Compound	Space group	Functional	Bulk modulus B [GPa]
orthorhombic Fe2W4O11Te2	Cmmm, #65	r2SCAN	117
tetragonal K2LaSb3O10	I41/amd, #141	r2SCAN	134
alumotantite (aluminum orthotantalate)	-	r2SCAN	265
cubic Gd3ZnO	Pm-3m, #221	r2SCAN+rVV10	82
ScHf3TaC5	R-3m	r2SCAN	238
orthorhombic ordered Hg0.6Cd0.4BeTe2	Pna21, #33	r2SCAN+rVV10	51
orthorhombic LaPrNi8Ru2	Pmm2, #25	r2SCAN	147
tetragonal Nd11Se8S8	P-4, #81	r2SCAN	69
monoclinic LuBi2ScO8	C2/c, #15	r2SCAN	123
Zr4W3Mo3Re2	P-6m2	r2SCAN	222
triclinic K6In2NHS5	P1, #1	r2SCAN+rVV10	22
Sc2ZrTaReOs3	Pmm2	r2SCAN	217
MgHg2ZnS4	I-42m	r2SCAN+rVV10	66
tetragonal Y2OsO6	P42/mnm, #136	r2SCAN	168
Ca2PbSnSi2O10	P21	r2SCAN	98
orthorhombic Tl2ThTe3	Pnma, #62	r2SCAN+rVV10	26
orthorhombic Fe2Ga	Pnma, #62	r2SCAN	154
hexagonal ThPd3Be2	P6/mmm, #191	r2SCAN	150
CsCl-type ZrZn	-	r2SCAN	115
orthorhombic Y2AlSi2	Immm, #71	r2SCAN	92
orthorhombic SrMg2Te3	Pnma, #62	r2SCAN+rVV10	30
NaLi2In4Rh5F30	P-3	r2SCAN	46
tetragonal Ti11Si5	I422, #97	r2SCAN	145
monoclinic ordered NiGe0.5Si0.5	P21/c, #14	r2SCAN	163
orthorhombic Mg8Ni15PtO24	Cmm2, #35	r2SCAN+U	191
trigonal Cs8Sn7TeI8O48	P3, #143	r2SCAN	49
monoclinic manganous thiocyanate	C2/m, #12	r2SCAN+rVV10	23
La2GeSi	P21/m	r2SCAN	69
orthorhombic LiTi2N3	Fddd, #70	r2SCAN	193
trigonal Rh2WO6	P-31m, #162	PBEsol	270
Na2Th3Ge3	P63/mcm	r2SCAN+rVV10	65
AgPd7O12	P2/m	r2SCAN	190